Calculated properties

Ag2GaS3(010) surface (Cc, #9) (17.9 Å film) was studied in HISS (remark: doubtful: it includes the strain energy of another functional's geometry), where its surface formation energy equals 0.48 J m-2.

Within r²SCAN-L, the (100) surface of CaRh2Ge2 (I4/mmm) (8.2 Å film) (remark: doubtful: it includes the strain energy of another functional's geometry) is found to have a surface formation energy of 1.40 J m-2.

PdNiF2(11-20) surface (R-3m, #166) (7.1 Å film) was studied in HSE06 (remark: doubtful: it includes the strain energy of another functional's geometry), where its surface formation energy equals 0.33 J m-2.

GdP(001) surface (Fm-3m, #225) (11.3 Å film) was studied in PBEsol, where its surface formation energy equals 0.83 J m-2.